First-principles data

Crystal	System	Theory	Remark	Result
T-phase (P42/nmc) HfO2 (101) film with 5 layers of metal ions and vacuum on both sides	H2O adsorbed on both surfaces at 5 per 45 Å² each, indexed to lattice parameters 3.6, 3.6 and 5.2 Å	r²SCAN+rVV10	not checked against measurements; it may have no barrier to the lower form; only metastable	mean cation–anion bond length in cation layer 1 (numbered from the surface, average of the two faces) 2.118 angstrom; mean cation–anion bond length in cation layer 2 (numbered from the surface, average of the two faces) 2.119 angstrom; mean cation–anion bond length in cation layer 3 (numbered from the surface, average of the two faces) 2.137 angstrom
free-standing ZrO2 slab (parent phase: polar orthorhombic Pca21, orientation: (010), cation layers: 2)	bulk P along [001], 2 surface oxygen per face per 27 Å² cell replaced, each by 2 fluorine atoms	r²SCAN+rVV10	not checked against measurements; the film left that phase as it relaxed, and what it became depends on the search	mean cation–anion bond length in cation layer 1 (numbered from the surface, average of the two faces) 2.099 angstrom
T-phase (P42/nmc) Hf0.5Zr0.5O2 (101) film with 8 layers of metal ions and vacuum on both sides	4 H2O adsorbed on each side of the slab per 45 Å² cell, Hf and Zr on alternating planes, indexed to a 3.6 × 3.6 × 5.2 Å bulk cell	r²SCAN+rVV10	not checked against measurements	mean cation–anion bond length in cation layer 1 (numbered from the surface, average of the two faces) 2.124 angstrom; mean cation–anion bond length in cation layer 2 (numbered from the surface, average of the two faces) 2.147 angstrom; mean cation–anion bond length in cation layer 3 (numbered from the surface, average of the two faces) 2.147 angstrom; mean cation–anion bond length in cation layer 4 (numbered from the surface, average of the two faces) 2.149 angstrom
I41/amd TiO2 (anatase) as a freestanding (112) slab 6 cation layers thick	adsorbate density 1 NH3/29 Å² on each face	r²SCAN+rVV10	not checked against measurements	mean cation–anion bond length in cation layer 1 (numbered from the surface, average of the two faces) 1.900 angstrom; mean cation–anion bond length in cation layer 2 (numbered from the surface, average of the two faces) 1.939 angstrom; mean cation–anion bond length in cation layer 3 (numbered from the surface, average of the two faces) 1.944 angstrom
6-cation-layer α-Al2O3(11-20) slab (corundum, R-3c) in vacuum	HF adsorbed on both surfaces at 2 per 36 Å² each, indexed to lattice parameters 4.8, 4.8 and 13.0 Å	r²SCAN+rVV10	not checked against measurements	mean cation–anion bond length in cation layer 1 (numbered from the surface, average of the two faces) 1.861 angstrom; mean cation–anion bond length in cation layer 2 (numbered from the surface, average of the two faces) 1.897 angstrom; mean cation–anion bond length in cation layer 3 (numbered from the surface, average of the two faces) 1.899 angstrom
a free-standing (0001) film of 6 cation layers cut from α (corundum, R-3c) Ga2O3	indexed on a 5.0 × 5.0 × 13.4 Å cell, with 1 H2O taken up on each face per 22 Å² cell	r²SCAN+rVV10	not checked against measurements	mean cation–anion bond length in cation layer 1 (numbered from the surface, average of the two faces) 1.910 angstrom; mean cation–anion bond length in cation layer 2 (numbered from the surface, average of the two faces) 1.982 angstrom; mean cation–anion bond length in cation layer 3 (numbered from the surface, average of the two faces) 1.983 angstrom
freestanding (101)-oriented rutile GeO2 (P42/mnm) film 5 cation layers thick	bare surfaces	r²SCAN+rVV10	not checked against measurements	mean cation–anion bond length in cation layer 1 (numbered from the surface, average of the two faces) 1.814 angstrom; mean cation–anion bond length in cation layer 2 (numbered from the surface, average of the two faces) 1.884 angstrom; mean cation–anion bond length in cation layer 3 (numbered from the surface, average of the two faces) 1.890 angstrom
a free-standing (0001) film of 6 cation layers cut from wurtzite (P63mc) AlN	2×2 cell, with 4 × (NH2⁻ added on the positive face and H⁺ added on the negative face) per 33 Å² cell	r²SCAN+rVV10	not checked against measurements	mean nearest-neighbor cation–anion distance in cation layer 1 from the polarization's positive face 1.886 angstrom; mean nearest-neighbor cation–anion distance in cation layer 2 from the polarization's positive face 1.893 angstrom; mean nearest-neighbor cation–anion distance in cation layer 3 from the polarization's positive face 1.892 angstrom; mean nearest-neighbor cation–anion distance in cation layer 4 from the polarization's positive face 1.892 angstrom; mean nearest-neighbor cation–anion distance in cation layer 5 from the polarization's positive face 1.894 angstrom; mean nearest-neighbor cation–anion distance in cation layer 6 from the polarization's positive face 1.880 angstrom
free-standing (0001) film of 5 cation layers cut from layered hexagonal (P63/mmc) GaN	indexed with a = 3.3 Å, b = 3.3 Å, c = 4.7 Å, no adsorbates	r²SCAN+rVV10	not checked against measurements	mean cation–anion bond length in cation layer 1 (numbered from the surface, average of the two faces) 1.933 angstrom; mean cation–anion bond length in cation layer 2 (numbered from the surface, average of the two faces) 1.942 angstrom; mean cation–anion bond length in cation layer 3 (numbered from the surface, average of the two faces) 1.940 angstrom
freestanding (110)-oriented cubic fluorite CeO2 (Fm-3m) film 8 cation layers thick	adsorbate density 4 HF/42 Å² on each face	r²SCAN+rVV10	not checked against measurements	mean cation–anion bond length in cation layer 1 (numbered from the surface, average of the two faces) 2.291 angstrom; mean cation–anion bond length in cation layer 2 (numbered from the surface, average of the two faces) 2.334 angstrom; mean cation–anion bond length in cation layer 3 (numbered from the surface, average of the two faces) 2.351 angstrom; mean cation–anion bond length in cation layer 4 (numbered from the surface, average of the two faces) 2.350 angstrom